{"formula": "thermal ALD of Mo on Mo(110) from MoCl4, then O2", "case": "doses: 10 Pa for 2 s then 100 Pa for 10 s, with 5 s purges", "xc": "a mean-field microkinetic model on optB88-vdW//rev-vdW-DF2 (worse than guessing on published processes)", "remark": "this model missed its lab check; saturation is unsure, as dense layers rebuild the surface; no growth of Mo, with solid MoO2 favoured; that may be false, as this functional puts deposition too far uphill", "net Mo growth per cycle at 100 °C [atoms/nm²]": 0.00, "net Mo growth per cycle at 200 °C [atoms/nm²]": 0.00, "net Mo growth per cycle at 300 °C [atoms/nm²]": 0.00, "net Mo growth per cycle at 400 °C [atoms/nm²]": 0.00}
{"formula": "gas-phase dissociative ionization e⁻ + CH2CHO → CH2=C=O⁺ + H + 2 e⁻", "case": "parent molecule: vinoxy radical", "xc": "r²SCAN-D4//ωB97X-D3(BJ)", "remark": "not checked against measurements", "thermodynamic threshold (T = 0 K) [eV]": 11.04}
{"formula": "amorphous phase of In-Ga-Zn-O with 1:3:2 cation stoichiometry", "case": "Ga atom (bonded to 5 O at 1.87 to 2.06 Å), pristine structure from quench run 3", "xc": "DFT-r2SCAN", "remark": "such values missed their lab check; a learned potential made the glass", "nuclear quadrupole coupling constant C_Q of ⁷¹Ga [MHz]": -14.6, "quadrupolar asymmetry parameter ηQ": 0.73}
{"formula": "amorphous In-Ga-Zn oxide (In:Ga:Zn = 2:1:1)", "case": "O atom (bonded to 3 In and 1 Zn; 3.37 Å from the defect) at an O vacancy (charge 0; the missing O was bonded to 1 In, 1 Ga and 2 Zn; nearest metals In at 1.5 Å, Ga at 1.8 Å, Zn at 1.8 Å, Zn at 2.8 Å and Ga at 3.7 Å)", "xc": "LAK on r²SCAN geometries", "remark": "such values missed their lab check; a learned potential made the glass", "C_Q(¹⁷O) [MHz]": 1.72}
{"formula": "MeNH2 adsorbed on bare C54-TiSi2(001)", "case": "undissociated, 0.64 molecules/nm²", "xc": "RPBE", "remark": "the thin slab distorts; the surface is metastable, as it has a lower form", "shortest N(adsorbate)-Ti(surface) bond length [angstrom]": 2.31}
{"formula": "perovskite CaTiO3 with 2 La for Ca and 2 Ga for Ti in 8 formula units", "case": "one quasi-random cell, stress-free, space group Pm", "xc": "r²SCAN+rVV10", "remark": "not checked against measurements", "average length of the bonds to lanthanum [angstrom]": 2.543, "length of the shortest bond to any lanthanum atom [angstrom]": 2.388, "effective number of nearest neighbors around La": 8.5, "max. La displacement from ideal site [angstrom]": 0.21, "average length of the bonds to calcium [angstrom]": 2.491, "length of the shortest bond to any calcium atom [angstrom]": 2.294}
{"formula": "wurtzite AlN with Li on 4.17% of the cation sites and Ti on 8.33% of the cation sites", "case": "stress-free, one quasi-random Al42Ti4Li2N48 cell", "xc": "r²SCAN+rVV10", "remark": "this method missed its lab check", "kt^2 [%]": 8.2}
{"formula": "interstitial O in amorphous InGaZnO4", "case": "at a site where it rests at charge 0 as a peroxide ion, with O bonded to Ga at 1.95 Å, In at 2.29 Å, and O bonded to Ga at 1.90 Å, Zn at 1.97 Å", "xc": "DFT-HSE06", "remark": "a learned potential made the glass; not checked against measurements, and a related check on crystals missed; a single hole may be bound too weakly; one site in one model", "(-1/0) level's depth below the conduction band minimum [eV]": 0.21, "(-2/-1) level's depth below the conduction band minimum [eV]": 1.46, "(-1/0) level relative to the valence band maximum [eV]": 2.27, "(-2/-1) level relative to the valence band maximum [eV]": 1.02}
{"formula": "otherwise hydrogen-covered Si₀.₂₅Ge₀.₇₅(001)-(2×1) surface, epitaxially strained to the Si lattice parameter (−3.0%)", "case": "reaction Si2H6(g) → SiH3* + SiH3* (dissociative adsorption) at the two atoms of one dimer (bare Si and bare Si), slab model with a 2.36 nm² lateral cell", "xc": "rev-vdW-DF2//r²SCAN+rVV10", "remark": "not checked against measurements; one random arrangement of the alloy", "adsorption energy of the reactant before it reacts (negative values mean binding) [eV]": -0.45, "reaction energy relative to the separated reactants [eV]": -2.35}
{"formula": "Ru(0001) with an adatom", "case": "reaction Ru* + 5 CO(g) → Ru(CO)5(g) at the added Ru atom (originally bonded to 3 Ru), 1.57 nm² cell", "xc": "r²SCAN+rVV10", "remark": "not checked against measurements", "overall reaction energy per removed atom [eV]": -5.36}
{"formula": "bare Si-Co-Si-terminated CoSi₂(111) surface", "case": "(dimethylamino)trimethylsilane adsorbed, 1.10 nm² of surface per supercell", "xc": "r²SCAN+rVV10", "difference in cell dipole moment, after minus before adsorption (positive if its positive end points outward) [e Å]": 0.93, "adsorption-induced work function change [eV]": -1.56, "zero-point energy (ZPE) contribution to the adsorption energy [eV]": 0.08, "harmonic adsorption entropy at 250 °C and 1 bar [J/(mol K)]": -210}
{"formula": "4H-silicon carbide", "sg": "P6₃mc, No. 186", "case": "substitutional Ga on the Si site, 4H polytype, -1 charge state, Si site with 4 C neighbors at 1.89–1.90 Å", "xc": "DFT-r2SCAN", "remark": "such values missed their lab check", "C 1s binding-energy shift from the defect-free crystal in the initial-state approximation (average of 4 atoms 2.0 Å from the defect center) [eV]": -0.87}
{"formula": "gaseous BaF", "case": "name: barium monofluoride", "xc": "ωB97M-V//ωB97X-D3(BJ)", "cation relaxation energy (E_relaxed − E_neutral geometry) [eV]": -0.04, "ΔE_relax (anion, neutral geometry → anion geometry) [eV]": -0.02}
{"formula": "Y substituting for Al at the (10-14) twin boundary in corundum Al2O3", "case": "most stable site, charge 0, one solute atom per 0.67 nm²", "xc": "DFT-r2SCAN", "distance between the yttrium solute and its closest oxygen neighbor [angstrom]": 2.13, "distance between the yttrium solute and its closest aluminum neighbor [angstrom]": 2.86, "Bader charge of the Y solute [e]": 2.20, "Voronoi cell volume of the Y solute [Å³]": 10.6}
{"formula": "alpha-tin monoxide", "case": "O monovacancy, charge +2, atom: Sn with 3 O at 2.12 to 2.18 Å, 2.4 Å from the defect", "xc": "r²SCAN ΔSCF", "remark": "such values missed their lab check, which had only other elements", "binding-energy shift of the Sn 3d photoemission peak from its position in the defect-free material [eV]": 0.35, "initial-state Sn 3d binding-energy shift with respect to the pristine crystal [eV]": 0.51, "final-state contribution to the Sn 3d core-level shift relative to the perfect crystal [eV]": -0.16}
{"formula": "silicon", "case": "pair made of a Ge substitutional and a Na interstitial defect, charge +1, atom: Ge with 4 Si at 2.35 to 2.48 Å and 1 Na at 2.51 Å, part of the defect", "xc": "HSE06 ΔSCF on r²SCAN geometries", "remark": "such values missed their lab check; one k-point can split like atoms by about 0.3 eV", "Ge 2p BE shift referenced to the germanium-on-silicon defect with charge 0 [eV]": 0.52}
{"formula": "monoclinic zirconia", "sg": "P2₁/c, No. 14", "case": "substitutional As on the Zr site, direction-averaged, q = -1, n_def = 1e20 cm⁻³, carrier-phonon scattering not included", "xc": "PBEsol (partly with r²SCAN force constants) + T-matrix and Boltzmann transport", "remark": "the same calculation in r2SCAN missed its lab check on dopants that give free carriers; the host's anharmonic force constants fit less well than usual", "phonon thermal conductivity at 300 K with the defect's mass mismatch but unchanged force constants [W/(m K)]": 10.7}
{"formula": "tetragonal hafnium silicate", "sg": "I4₁/amd, No. 141", "case": "substitutional As on the O site", "xc": "r²SCAN with HSE06 band edges", "remark": "an unsure finite-size correction; the host's gap may be too narrow; this method missed its lab check", "(+3/+5) level relative to the valence band maximum [eV]": 2.51, "(+3/+5) level's depth below the conduction band minimum [eV]": 4.74}
{"formula": "α-cristobalite SiO2(101) with 4.9 single silanols per nm²", "case": "etch step (*O)3Si(OH) + HF(g) → (*O)2SiF(OH) + *OH (HF breaking the Si-O back bond), 1.63 nm² cell", "xc": "RPBE//r²SCAN+rVV10", "remark": "not checked against measurements", "ΔE_ads before reaction (negative if bound) [eV]": -0.40, "reaction energy from the separated reactants to the product [eV]": 0.70, "reaction energy from the separated reactants to the product, at the best site found [eV]": -0.09}
{"formula": "clean (100) surface of TiN", "case": "reaction MoCp2H2 → C10H11Mo* + H* (by C-H scission, with the H going to the surface's N; MoCp2H2 = bis(cyclopentadienyl)dihydridomolybdenum), 1.16 nm² of surface per supercell", "xc": "rev-vdW-DF2//r²SCAN+rVV10", "remark": "not checked against measurements", "reaction energy to the adsorbed products, relative to the separated reactants [eV]": -0.74}
{"formula": "O vacancy binding two H atoms in amorphous In-Ga-Zn-O (In:Ga:Zn = 10:1:1)", "xc": "DFT-HSE06", "remark": "a learned potential made the glass; not checked against measurements; the RPA puts such levels lower in energy", "site-to-site standard deviation of the +2/0 thermodynamic transition level [eV]": 0.17, "standard deviation of the (+2/0) charge transition level over sites, after any downhill hop in each charge state [eV]": 0.26}
{"formula": "outward diffusion of H at the W(110) surface", "case": "1.8 H atoms/nm², from its most stable site up to 2.15 Å deep to that on the surface", "xc": "RPBE on rescaled rev-vdW-DF2 geometries", "zero-point-exclusive overall barrier height [eV]": 0.04}
{"formula": "SiI₂OCH(CH₂N(CH₃)₂)(CH₃)* → SiIOCH(CH₂N(CH₃)₂)(CH₃)* + I* on the Ni-terminated δ-Ni₂Si(100) surface (b < a < c)", "xc": "rev-vdW-DF2", "remark": "this method missed its lab check", "activation barrier relative to the adsorbed reactant [eV]": 0.14}
{"formula": "orthorhombic Rh₂Si(100) surface", "sg": "Pnma, No. 62", "case": "outer planes as cut: Rh/Rh/Rh/Si at depths of 0.0/0.3/1.0/1.3 Å, axes: 5.5 × 3.9 × 7.4 Å", "xc": "optB88-vdW//rev-vdW-DF2", "remark": "not checked against measurements", "WF [eV]": 4.61}
{"formula": "180° polarization domain wall on the (010) plane of orthorhombic Hf₀.₇₅₀Zr₀.₂₅₀O₂ (space group No. 29, Pca2_1)", "case": "tetragonal pattern uninterrupted at the wall, in-register polar layers, 216-site random-alloy model, one configuration only", "xc": "r²SCAN+rVV10", "remark": "not checked against measurements", "domain wall formation energy per unit area [mJ/m²]": 401, "mean barrier for the wall to move one step, held flat (with oxygen staying in its cation tetrahedron) [mJ/m²]": 61}
{"formula": "cubic boron arsenide", "case": "substitutional F on the As site, q = -1, spin 1/2, with off-center relaxation of F, defects at 1×10²⁶ m⁻³, phonon-electron scattering omitted", "xc": "HSE06 (partly with r²SCAN force constants) + T-matrix and Boltzmann transport", "remark": "the same calculation in r2SCAN missed its lab check on dopants that give free carriers; leaves out scattering by the defect's spin or reorientation", "κph at 300 K for a 20 nm phonon-boundary scattering length [W/(m K)]": 16.2, "κph at 300 K for a 100 nm phonon-boundary scattering length [W/(m K)]": 35.1, "κph at 300 K for a 1000 nm phonon-boundary scattering length [W/(m K)]": 58.5}
{"formula": "wurtzite GaN with 6.25% B on the cation sublattice", "case": "relaxed lattice parameters and positions (zero stress), one Ga₄₅B₃N₄₈ SQS, no configurational averaging", "xc": "DFT-r2SCAN", "remark": "not checked against measurements", "kt^2 [%]": 1.0}
{"formula": "the gas-phase reaction BiFCl2 → BiCl2 + F", "xc": "ωB97M(2)//PBE0-D3(BJ)", "remark": "not checked against measurements", "bond dissociation enthalpy at 298 K [kJ mol⁻¹]": 402.4}
{"formula": "splitting of an adsorbed CO species into atomic C and atomic O, both adsorbed on Co(0001)", "xc": "harmonic transition-state theory on optB88-vdW//rev-vdW-DF2", "remark": "the same calculation in rev-vdW-DF2 missed its lab check on barriers", "log10 of the rate constant of the forward reaction in s⁻¹ at 200 °C": -12.1, "log10 of the rate constant of the forward reaction in s⁻¹ at 300 °C": -7.9, "log10 of the rate constant of the forward reaction in s⁻¹ at 400 °C": -5.0, "base-10 logarithm of the per-site reverse rate constant in s⁻¹ at 300 °C and unit coverages": -1.9, "reactive sticking coefficient at 300 °C (log10)": -9.0}
{"formula": "Si3Ge (P-4m2) with B on 2.08% of the Si sites (7.5×10²⁰ cm⁻³)", "case": "ordered alloy, periodic array of neutral dopants, site beside 4 Si, at the undoped r2SCAN lattice, site symmetry -42m, no spin-orbit coupling", "xc": "HSE06 on r²SCAN geometries", "remark": "this method missed its lab check; another form is close in energy, and other methods may prefer it", "calculated change in Eg on adding as many holes to the undoped host in jellium [eV]": -0.022, "optical mass m_opt with the acceptors replaced by host atoms and jellium at the same hole count [m0]": 0.343, "unscreened plasmon energy of the undoped host at matched hole density in a homogeneous neutralizing background [eV]": 1.74}
{"formula": "gaseous Ti(OMe)⁺", "case": "cation of: methoxotitanium", "xc": "ωB97M-V//ωB97X-D3(BJ)", "spin multiplicity of the ground state": 3}
{"formula": "gas-phase dissociation VO(OMe) → VO + OCH3", "xc": "PBE0-D3(BJ)//ωB97X-D3(BJ)", "remark": "not checked against measurements", "bond dissociation energy at 0 K [eV]": 3.72}